| Compound | Case | Functional | Calculated lowest direct bandgap [eV] |
|---|---|---|---|
| molybdenum disulfide | two-dimensional structure | HSE06 | 2.416 |